crystal  system  method  remark  reverse activation barrier from the separately adsorbed products [eV]
the reaction Mo(C6H6)(CO)3* → Mo(C6H6)(CO)2* + CO* on Mo(110) precovered with 11.4 O per nm²  1.75 nm² cell  RPBE//rev-vdW-DF2  the layer rearranges into a higher form than its reference, and a lower one may exist; the layer has a lower arrangement that the search missed  1.33